Simulation summary

OH-terminated α-cristobalite SiO2(101) bearing 4.9 single Si–OH groups per square nanometer, O atom (in C2H7HfO3; bonded to H and Hf; accepting an H bond from O) of the adsorbed product of the step O-Hf(OMe)3* + H2O → O-Hf(OH)(OMe)2* + MeOH (earlier: Hf(OMe)4 monomer binds at O-H and loses OMe as MeOH), adsorbate coverage of 0.61 per nm² | r2SCAN+rVV10 (remark: the product may have lower forms) | bond length d(O-H): 0.96 Å | bond length d(O-Hf): 2.04 Å | H···A contact length of the accepted hydrogen bond (D = O): 1.79 Å | height relative to the topmost heavy atom of the surface before adsorption: 1.4 Å